formula & space group & method & width of the Fermi-level window between the doping limits [eV] \\
\hline
orthorhombic TbMgAlTe4 & Pnma & derived from HSE06, and from the study of doping limits (r²SCAN+rVV10, against HSE06's band edges) & 0.66 \\
LuAg4Sc3S8 & P3m1 & derived from HSE06, and from the study of doping limits (r²SCAN, against HSE06's band edges) & 0.52 \\